DFT results

According to r²SCAN ΔSCF, the metal atom (of those within 4 Å) whose 1s level changes most at an O vacancy (charge +2) in amorphous InGaZnO4 with a low mass density of 5.24 g cm⁻³ (remark: not checked against measurements; a learned potential made the glass; some sites aren't minima in HSE06; most sites include a lasting rearrangement of the glass) has a 1σ spread of the Zn 2p core-level binding-energy shift over 20 sites where that atom is Zn of 0.52 eV.
According to HSE06 ΔSCF on r²SCAN geometries, a metal with a share of the trapped electrons at interstitial H (charge -1; with two electrons trapped on metals) in amorphous indium gallium zinc oxide with an atomic ratio of In:Ga:Zn = 1:1:4 (remark: not checked against measurements; a learned potential made the glass; most sites may ionize in a larger cell; some sites include a lasting rearrangement of the glass; most sites are probably less stable than at charge +1) has a 1σ spread of the Zn 2p core-level binding-energy shift over 9 sites where that atom is Zn of 0.27 eV.
According to LAK ΔSCF on r²SCAN geometries, the nearest metal to an H on metal at interstitial H (charge -1) in amorphous In-Zn oxide (In:Zn = 1:2) (remark: not checked against measurements; a learned potential made the glass; some sites may ionize in a larger cell; some sites aren't minima in HSE06; some sites include a lasting rearrangement of the glass; most sites probably have a lower form) has a 1σ spread of the Zn 2p core-level binding-energy shift over 7 sites where that atom is Zn of 0.25 eV.
At the HSE06 ΔSCF on r²SCAN geometries level, the metal atom (of those within 4 Å) whose 1s level changes most at interstitial H (charge +1) in amorphous indium gallium zinc oxide with an atomic ratio of In:Ga:Zn = 10:1:1 (remark: not checked against measurements; a learned potential made the glass) shows a 1σ spread of the Zn 2p core-level binding-energy shift over 5 sites where that atom is Zn of 0.19 eV.
According to HSE06 ΔSCF on r²SCAN geometries, a random atom in amorphous indium gallium zinc oxide with an atomic ratio of In:Ga:Zn = 3:1:1 (pristine structure) (remark: not checked against measurements; a learned potential made the glass) has a site-to-site variation (1σ) in the Zn 2p core-level shift across 8 sites of 0.15 eV.
At the r²SCAN ΔSCF level, the metal atom (of those within 4 Å) whose 1s level changes most at interstitial H (charge +1) in In-Zn-O in the amorphous phase (In:Zn at. ratio 1:5) (remark: not checked against measurements; a learned potential made the glass; most sites include a lasting rearrangement of the glass) shows a 1σ spread of the Zn 2p core-level binding-energy shift over 7 sites where that atom is Zn of 0.23 eV.